1. C₈H₁₂Cu₂O₈P₂ (P2₁/c), (011) surface, terminated by H (out of HO), with H (out of CH₂O₃), O, a half-occupied layer of H, 3 H, Cu, H, CHO₃ (out of CH₂O₃), O (out of HO) and CuC beneath: r²SCAN+rVV10 surface energy 0.4 J/m²
2. LaYBiO₂ (I4/mmm), random substitutional alloy: DFT-r2SCAN energy of formation -2.9 eV per atom
3. BiPS4 (Ibca), O on S's site, site 16f at 0.24 0.17 0.09, in the growth that favours it most: r²SCAN+rVV10 with HSE06 band edges formation energy with Fermi level at valence band top (charge +2) -1.39 eV, formation energy with Fermi level at valence band top (charge 0) 0.37 eV, formation energy with Fermi level at valence band top (charge -1) 2.97 eV, formation energy with Fermi level at valence band top (charge -2) 5.34 eV
4. β-silicon carbide, Mo on the Si site: DD-RSH-CAM zero phonon line (hole capture at charge 0) 1.32 eV, relaxation energy (hole capture at charge 0) 0.33 eV, mean phonon energy (hole capture at charge 0) 92 meV, lower bound on the Huang Rhys factor (hole capture at charge 0) 3.5, classical barrier to nonradiative capture (hole capture at charge 0) 0.75 eV, emission peak if radiative (hole capture at charge 0) 0.99 eV
5. L12 GaFe₃ (Pm-3m), copper dissolved at low concentration: DFT-r2SCAN (remark: it replaces Fe) heat of solution at saturation 0.38 eV, change of volume 0.6 Å³ per solute atom
6. RuYNaH₆ (F-43m), Mg on the Y site, under the most favorable growth conditions for the defect: r²SCAN with HSE06 band edges (remark: further charges may be stable) formation energy with Fermi level at valence band top (charge +3) 0.82 eV, formation energy with Fermi level at valence band top (charge +2) 1.11 eV, formation energy with Fermi level at valence band top (charge +1) 1.83 eV, formation energy with Fermi level at valence band top (charge 0) 3.29 eV, formation energy with Fermi level at valence band top (charge -1) 4.59 eV
7. bixbyite indium oxide (Ia-3): DFT-r2SCAN nearest neighbours (In–O) 2.14 Å
8. spinel zinc manganite, (110) surface, terminated by a half-occupied layer of Zn, with 2 O beneath: r²SCAN+U calculated gap at face 0.65 eV
9. permingeatite (Cu₃SbSe₄), (001) surface, terminated by a half-occupied layer of Cu, with 2 Se beneath: DFT-r2SCAN outer atoms move out from slab middle (Cu) -1.19 Å
10. half-Heusler TiPtGe (F-43m), Ge vacancy: r²SCAN with HSE06 band edges (remark: further charges may be stable) unpaired electrons (charge +1) 1, unpaired electrons (charge 0) 0.00, unpaired electrons (charge -1) 3, unpaired electrons (charge -2) 2, unpaired electrons (charge -3) 1, unpaired electrons (charge -4) 0.00
11. CaTe2O5 (P21/c), Te vacancy, site 4e at 0.26 0.68 0.22: r²SCAN with HSE06 band edges unpaired electrons (charge +3) 1, unpaired electrons (charge +1) 1, unpaired electrons (charge 0) 2, unpaired electrons (charge -1) 1, unpaired electrons (charge -2) 0.00, unpaired electrons (charge -3) 1
12. rubidium tetrathiotungstate (Pnma), (101) surface, Rb-terminated, with 2 S and S beneath, from the bulk band edges: DFT-HSE06 electron affinity 2.8 eV
13. hafnium silicate (I4₁/amd), Cl interstitial: DD-RSH-CAM zero phonon line (electron capture at charge 0) 5.15 eV, relaxation energy (electron capture at charge 0) 1.87 eV, mean phonon energy (electron capture at charge 0) 63 meV, lower bound on the Huang Rhys factor (electron capture at charge 0) 29.6, classical barrier to nonradiative capture (electron capture at charge 0) 1.43 eV, emission peak if radiative (electron capture at charge 0) 3.28 eV
14. zincblende gallium arsenide, complex formed by a vacant As site and B on the Ga site: DFT-HSE06 (remark: B_Ga–v_As can rearrange into a lower defect) metastable transition level above valence band (+3/+2) 0.34 eV, metastable transition level below conduction band (+3/+2) 1.01 eV, metastable transition level above valence band (+1/0) 0.97 eV, metastable transition level below conduction band (+1/0) 0.38 eV
15. NbHfP (Pnma): DFT-r2SCAN states at Fermi level with spin-orbit coupling 0.42 per eV per atom, cohesive energy with spin-orbit coupling 6.38 eV/atom
16. Ag2GeO3 (P212121), (011) surface, ending in Ag over half a plane of Ag and O: DFT-r2SCAN surface energy 0.7 J/m²
17. Y₀.₈₇₅Bi₀.₁₂₅VO₄ (I4₁/amd), random substitutional alloy: DFT-HSE06 calculated band gap with spin-orbit coupling 4.24 eV
18. n = 3 Ruddlesden-Popper Ti₃Ca₄O₁₀, (001) surface, O-terminated, with Ca beneath, from the bulk band edges: DFT-r2SCAN ionization potential 4.5 eV
19. Cd₃Se₂S (Cc), Se interstitial, under the most favorable growth conditions for the defect: r²SCAN+rVV10 with HSE06 band edges formation energy with Fermi level at valence band top (charge +2) 1.17 eV, formation energy with Fermi level at valence band top (charge +1) 1.26 eV, formation energy with Fermi level at valence band top (charge 0) 1.72 eV
20. ScS₀.₇₃₃As₀.₂₆₇ (Fm-3m), random substitutional alloy: DFT-r2SCAN mean nearest neighbour distances (Sc–S) 2.64 Å, mean nearest neighbour distances (Sc–As) 2.66 Å
21. Sr3(BO3)P (P63/mmc), Li on Sr's site, site 4f at 1/3 2/3 0.6, in the growth that favours it most: r²SCAN with HSE06 band edges (remark: further charges may be stable) formation energy with Fermi level in mid gap 0.66 eV
22. La₄C₂Br₅ (Immm), (013) surface, terminated by Br (out of LaBr₂), with LaBr (out of La₂Br), LaBr (out of LaBr₂) and C beneath: r²SCAN+rVV10 work function 3.7 eV
23. MoCa₂O₄ (Pbca), (001) surface, O-terminated, with Ca beneath: r²SCAN+U surface energy 0.9 J/m²
24. Al₄C₂SeS (I-4), hole trapped by its own lattice distortion: DFT-r2SCAN (remark: no self-trapped carrier was found) trapping energy 0.00 eV
25. w-aluminum nitride, complex formed by a H interstitial and a vacant N site: DFT-HSE06 (remark: the atom fills the vacancy; shallow levels aren't counted) highest stable charge 2 e
26. monoclinic zirconia, complex formed by an O interstitial and Ti on the Zr site: DFT-HSE06 (remark: the host may rearrange around Ti_Zr–O_i(-3); shallow levels aren't counted) lowest stable charge -3 e
27. Sc3ZrO (Cm), (110) surface, ending in half a plane of Sc over O: DFT-r2SCAN work function 3.1 eV
28. LaSc₀.₂₅Pd₀.₇₅O₃ (Pnma), random substitutional alloy: DFT-r2SCAN volume 13 Å³ per atom
29. A-lanthanum oxide, Mo on the La site: r²SCAN with HSE06 band edges zero phonon line (electron capture at charge +3) 2.74 eV, relaxation energy (electron capture at charge +3) 1.08 eV, mean phonon energy (electron capture at charge +3) 74 meV, lower bound on the Huang Rhys factor (electron capture at charge +3) 14.6, classical barrier to nonradiative capture (electron capture at charge +3) 0.64 eV, emission peak if radiative (electron capture at charge +3) 1.66 eV
30. α-quartz germanium dioxide (P3₁21), complex formed by Hf on the Ge site and F on the O site: DFT-HSE06 (remark: F_O–Hf_Ge(-1) has rearranged away from the named sites; shallow levels aren't counted) lowest stable charge -1 e
31. Ni₂CaSi₂ (I4/mmm), (001) surface, terminated by a half-occupied layer of Ca, with Si beneath: DFT-r2SCAN outer atoms move out from slab middle (Ca) -0.22 Å
32. IrSc₆O₁₂ (R-3), (10-11) surface, terminated by 2 O, with Sc beneath: DFT-r2SCAN moment within spheres of topmost atoms (Ir) 1.10 μB